{"compound": "α-cristobalite SiO2(101) with 4.9 NH2 per nm²", "system": "band of the antisymmetric N-H stretch of weakly hydrogen-bonded NH2 bonded to Si (one mode per cell) at the reacting site before the step N-H* + SiMe3(NMe2) → N-SiMe3* + HNMe2, 1.6 nm² cell", "method": "DFT (PBEsol)", "remark": "not checked against measurements; one of several forms of this termination", "infrared intensity (per cell, field normal to the surface) [km/mol]": 8.4}
{"compound": "Si(100)-(2×1) with the dangling bond of each dimer atom saturated by H", "system": "band of the Ru-C stretch of CH bonded to two C and Ru (mixed with the motion of the slab's own bonds; Ru-Si stretch of Si bonded to Ru and four Si; the lower in wavenumber of 2 such; one mode per cell) at the reacting site after the step Si-H* + RuCp2 → Si-Ru(C5H5)* + CpH, 1.2 nm² cell", "method": "r2SCAN+rVV10", "remark": "not checked against measurements; this method's intensities are noisy on Si and Ge, and weak ones by twofold or more; the product may have lower forms; less sure, as it couples to atoms that were held", "infrared intensity (per cell, field normal to the surface) [km/mol]": 1.2}